| Formula | Space group | System | Functional | Remark | Result |
|---|---|---|---|---|---|
| SrLa2S2F4 | #139 | - | GGA-PBEsol | without LO-TO splitting | highest optical phonon frequency at Γ 377 cm-1 |
| TaCo2 | #63 | - | r2SCAN meta-GGA | - | average DOS within approximately ±0.4 eV of the Fermi level 1.236 states/eV per atom; spin polarisation near the Fermi level -15.96 %; maximum spin magnetic moment on a single atom 1.689 μ_B |
| VMo6 | R-3m | (0001) surface, 6.3 Å film | r2SCAN meta-GGA | - | average DOS within approximately ±0.2 eV of the Fermi level 0.942 states/eV per atom |
| Ti4NiC2 | Cmcm | - | r2SCAN+rVV10 | - | average DOS within approximately ±0.4 eV of the Fermi level 0.537 states/eV per atom |
| hexagonal tungsten disilicide | - | substitutional Er on the W site (Er_{W}), substitution level 1/9 | GGA-PBEsol | - | a 4.661 Å; length of lattice vector c 6.549 Å; average nearest-neighbor distance at the 10-coordinate dopant site 2.675 Å; change in average atomic volume 2.690 % |
| SiGe | R3 | neutral Ge vacancy (site 3 of 4), 48-atom cell, Si-rich | GGA-PBEsol | - | formation energy E_f 2.48 eV |
| MgScPtAu | F-43m | (110) surface, 9.2 Å film | r2SCAN meta-GGA | - | E_surf 1.19 J/m2 |
| CaPd2Au4 | #139 | - | HISS+SOC | - | calculated E_gap 0.00 eV |
| WTeO6 | #148 | - | GGA-PBEsol | doubtful: two programs disagree under PBEsol | volume 12.3 Å3/atom |
| KLiPdCl6 | P312 | Br substituting for Cl, 1 in 36 | GGA-PBEsol | - | substitution energy E_sub 0.22 eV |
| La6IrCoPt2 | #146 | - | r2SCAN meta-GGA | - | average DOS within approximately ±0.4 eV of the Fermi level 0.762 states/eV per atom |
| Au | Fm-3m | Sc substituting for Au, 1 in 27 | HSE06 hybrid DFT | - | average DOS within approximately ±0.4 eV of the Fermi level 0.287 states/eV per atom |
| Sr2Y2O5 | #12 | - | r2SCAN meta-GGA | - | G_VRH 53.91 GPa; Hill-averaged Young's modulus 140.2 GPa; VRH Poisson's ratio 0.300; polycrystalline longitudinal sound velocity 6.167 km s⁻¹; shear sound speed (polycrystalline) 3.295 km s⁻¹; Debye temperature Θ_D from the average sound velocity 434.0 K |
| Ti4Al(100) | #74 | 8.8 Å thin film | GGA-PBEsol | - | average DOS within approximately ±0.2 eV of the Fermi level 1.596 states/eV per atom |
| NbMo4 | Fmmm | (010) surface, 6.7 Å film | N12 | - | average DOS within approximately ±0.2 eV of the Fermi level 1.009 states/eV per atom |
| Y4N2S2Se | #12 | - | r2SCAN meta-GGA | - | E_form -2.20 eV per atom |
| LiMnSb | P4/nmm | neutral H interstitial, 24-atom cell | GGA-PBEsol | doubtful: this method may have relaxed the cell to another structure than the given one | calculated gap between the highest occupied and lowest unoccupied levels 0.000 eV |
| Sr4Zn2AlSi5 | #187 | - | r2SCAN meta-GGA | - | average DOS within approximately ±0.4 eV of the Fermi level 0.354 states/eV per atom |
| AgCuIn2Bi2 | F222 | neutral Ag vacancy, 36-atom cell | r2SCAN meta-GGA | - | mean outward NN displacement Δr around the defect -0.118 Å; maximum atomic displacement in the host lattice 0.248 Å |
| ZnCr2Te4 | #227 | neutral Zn-on-Cr antisite defect (Zn_{Cr}), 28-atom simulation cell | GGA-PBEsol | - | average DOS within approximately ±0.4 eV of the Fermi level 0.284 states/eV per atom; spin polarisation near the Fermi level 45.07 %; total spin moment per cell 20.27 μ_B; maximum spin magnetic moment on a single atom 3.010 μ_B |
| Mg2VO3 | #71 | - | r2SCAN meta-GGA | - | a 2.959 Å; lattice constant b 4.251 Å; length of lattice vector c 9.061 Å |
| Ag2CdSiS4 | I-42m | - | r2SCAN meta-GGA | - | m_h* (harmonic average over directions) 0.973 mₑ |
| ZnWO4 | P21/c | (001) surface, 10.3 Å film | DFT-LDA | doubtful: it includes the strain energy of another functional's geometry | E_surf 1.07 J/m2 |
| IrPdGe | #129 | substitutional Ni on the Ir site (Ni_{Ir}), substitution level 1/8 | PET-OMat-S (machine-learned potential) | - | substitution energy E_sub -0.59 eV |